Calculated properties

Formula & Symmetry & System & Functional & Remark & Result \\
\hline
monoclinic zirconia & - & substitutional Ir impurity at the Zr site, charge +2, spin 3/2, about C1 symmetry, nucleus: O with 1 Ir at 1.87 Å and 2 Zr at 2.18 to 2.25 Å, 1.87 Å from the atom with the most spin & r²SCAN on HSE06 geometries & in a test radical the isotropic part was over 25% off the all-electron value & isotropic hyperfine parameter a for ¹⁷O -12.5 MHz; A$_{dip}$(¹⁷O) (A∥ = A$_{iso}$ + 2A_dip) 7.67 MHz \\
HfZrO4 & Pc & Pt on Hf's site, polar orthorhombic phase, Hf and Zr in alternate (001) planes, charge -3, spin 1/2, about C1 symmetry, nucleus: O with 2 Zr at 2.08 to 2.13 Å and 1 Hf at 2.14 Å, 2.71 Å from the atom with the most spin & r²SCAN on HSE06 geometries & this charge is never the stable one; in a test radical the isotropic part was over 25% off the all-electron value & isotropic hyperfine parameter a for ¹⁷O -9.38 MHz; A$_{dip}$(¹⁷O) (A∥ = A$_{iso}$ + 2A_dip) -1.35 MHz \\
β-Ga2O3 & C2/m & Al on Ga's site next to Li on Ga's site, charge 0, spin 1, on the Ga site with 4 O at a mean 1.84 Å and the Ga site with 6 O at a mean 2.00 Å, about C1 symmetry, nucleus: O with 1 Ga at 1.90 Å, 1 Al at 1.94 Å and 1 Li at 1.98 Å, 3.06 Å from the atom with the most spin & PBEsol on HSE06 geometries & - & isotropic hyperfine parameter a for ¹⁷O -15.2 MHz; A$_{dip}$(¹⁷O) (A∥ = A$_{iso}$ + 2A_dip) -46.5 MHz; ¹⁷O C$_{Q}$ -8.01 MHz; ∫(ρ↑ − ρ↓) dV over the atom's Voronoi cell 0.611 electrons \\
monoclinic hafnium oxide & - & Y–Nb complex (Y$_{Hf}$–Nb$_{Hf}$), charge -1, spin 1/2, about C1 symmetry, nucleus: O with 1 Nb at 2.02 Å and 2 Hf at 2.07 to 2.12 Å, 2.02 Å from the atom with the most spin & r²SCAN on HSE06 geometries & in a test radical the isotropic part was over 25% off the all-electron value & isotropic hyperfine parameter a for ¹⁷O -0.17 MHz; A$_{dip}$(¹⁷O) (A∥ = A$_{iso}$ + 2A_dip) -3.55 MHz \\
alpha-Al2O3 & R-3c & Ga on Al's site next to Hf on Al's site, charge 0, spin 1/2, about C3 symmetry, nucleus: O with 3 Al at 1.85 to 2.00 Å and 1 Ga at 1.87 Å, 1.87 Å from the atom with the most spin, mean of 3 alike & DD-PBE0 on HSE06 geometries & this charge is never the stable one & isotropic hyperfine parameter a for ¹⁷O -34.0 MHz; A$_{dip}$(¹⁷O) (A∥ = A$_{iso}$ + 2A_dip) -4.50 MHz; ¹⁷O C$_{Q}$ 2.64 MHz; ∫(ρ↑ − ρ↓) dV over the atom's Voronoi cell 0.027 electrons \\
MgO & Fm-3m & Ga on Mg's site next to Ti on Mg's site, charge 0, spin 1/2, about C2v symmetry, nucleus: O with 5 Mg at 2.09 to 2.13 Å and 1 Ti at 2.34 Å, 2.34 Å from the atom with the most spin, mean of 2 alike & r²SCAN on HSE06 geometries & this charge is never the stable one; in a test radical the isotropic part was over 25% off the all-electron value & isotropic hyperfine parameter a for ¹⁷O -0.51 MHz; A$_{dip}$(¹⁷O) (A∥ = A$_{iso}$ + 2A_dip) -0.56 MHz \\
cubic Y2O3 & Ia-3 & Zr on Y's site next to Zr on Y's site, charge -1, spin 1/2, on the Y site with 6 O at a mean 2.28 Å and the Y site with 6 O at a mean 2.28 Å, about C1 symmetry, nucleus: O with 4 Y at 2.23 to 2.31 Å, 4.07 Å from the atom with the most spin & HSE06 hybrid DFT & - & isotropic hyperfine parameter a for ¹⁷O -8.33 MHz; A$_{dip}$(¹⁷O) (A∥ = A$_{iso}$ + 2A_dip) -2.03 MHz; ¹⁷O C$_{Q}$ -0.82 MHz; EFG asymmetry parameter η 0.56; ∫(ρ↑ − ρ↓) dV over the atom's Voronoi cell 0.037 electrons; atomic s spin population ρ$_{s}$ (PAW sphere) 0.001 electrons \\
rutile titanium dioxide & - & substitutional Pd impurity at the Ti site, charge -2, spin 1, about D2h symmetry, nucleus: O with 2 Ti at 1.86 Å and 1 Pd at 2.10 Å, 2.1 Å from the atom with the most spin, mean of 2 alike & PBEsol on HSE06 geometries & - & isotropic hyperfine parameter a for ¹⁷O -31.9 MHz; A$_{dip}$(¹⁷O) (A∥ = A$_{iso}$ + 2A_dip) -3.65 MHz; ¹⁷O C$_{Q}$ -3.37 MHz; ∫(ρ↑ − ρ↓) dV over the atom's Voronoi cell 0.057 electrons \\
α-quartz silica & P3$_{2}$21 & F–S complex (F$_{i}$–S$_{O}$), charge 0, spin 1/2, about C1 symmetry, nucleus: O with 2 Si at 1.61 to 1.62 Å, 2.89 Å from the atom with the most spin & HSE06 hybrid DFT & - & isotropic hyperfine parameter a for ¹⁷O -9.68 MHz; A$_{dip}$(¹⁷O) (A∥ = A$_{iso}$ + 2A_dip) -5.38 MHz; ¹⁷O C$_{Q}$ -4.99 MHz; EFG asymmetry parameter η 0.18; ∫(ρ↑ − ρ↓) dV over the atom's Voronoi cell 0.033 electrons; atomic s spin population ρ$_{s}$ (PAW sphere) 0.001 electrons \\
tetragonal SrTiO3 & I4/mcm & Tc on Ti's site, charge +1, spin 1, about C1 symmetry, nucleus: O with 1 Tc at 1.93 Å, 1 Ti at 2.04 Å and 2 Sr at 2.69 Å, 1.93 Å from the atom with the most spin & HSE06 hybrid DFT & some of the distortion may be the host's own & isotropic hyperfine parameter a for ¹⁷O -0.93 MHz; A$_{dip}$(¹⁷O) (A∥ = A$_{iso}$ + 2A_dip) -6.28 MHz; ¹⁷O C$_{Q}$ -2.46 MHz; EFG asymmetry parameter η 0.82; ∫(ρ↑ − ρ↓) dV over the atom's Voronoi cell 0.060 electrons; integrated p spin density inside the atomic PAW sphere 0.035 electrons \\
hexagonal lanthanum oxide & P$\bar{3}$m1 & vacancy–Zr complex (V$_{O}$–Zr$_{La}$), charge +2, spin 1/2, on the O site with 4 La at a mean 2.39 Å, about C3v symmetry, nucleus: O with 1 Zr at 2.14 Å and 3 La at 2.40 to 2.49 Å, 2.4 Å from the atom with the most spin, mean of 3 alike & PBEsol on HSE06 geometries & - & isotropic hyperfine parameter a for ¹⁷O -3.29 MHz; A$_{dip}$(¹⁷O) (A∥ = A$_{iso}$ + 2A_dip) -0.86 MHz; ¹⁷O C$_{Q}$ -0.68 MHz; ∫(ρ↑ − ρ↓) dV over the atom's Voronoi cell 0.038 electrons \\
rutile germanium dioxide & P4$_{2}$/mnm & As–As complex (As$_{Ge}$–As$_{Ge}$), charge +1, spin 1/2, about C2v symmetry, nucleus: O with 2 As at 1.81 to 2.01 Å and 1 Ge at 1.95 Å, 2.01 Å from the atom with the most spin, mean of 2 alike & HSE06 hybrid DFT & this charge is never the stable one & isotropic hyperfine parameter a for ¹⁷O -121 MHz; A$_{dip}$(¹⁷O) (A∥ = A$_{iso}$ + 2A_dip) -14.7 MHz; ¹⁷O C$_{Q}$ 9.09 MHz; EFG asymmetry parameter η 0.54; ∫(ρ↑ − ρ↓) dV over the atom's Voronoi cell 0.092 electrons; atomic s spin population ρ$_{s}$ (PAW sphere) 0.013 electrons \\